First-principles data

Calculations on NaAuS (space group Cmme, #67) with r2SCAN+rVV10 yield a V/N of 23.1 Å^3/atom.